Calculated properties

Within r2SCAN, a (100)-oriented CaScHf3N5 surface in #12 is found to have a γ_surf of 1.05 J m⁻².

KBa15Fe8S32 in Cm was studied in r²SCAN+rVV10, where its G equals 19 GPa and its elastic modulus equals 49 GPa.

CdSc2Te4 in #227 was studied in r²SCAN+rVV10, where its K_0 equals 51 GPa.

Within HSE06, YBiSc2(BO3)4 in #2 is found to have a calculated band gap including spin-orbit coupling of 4.36 eV.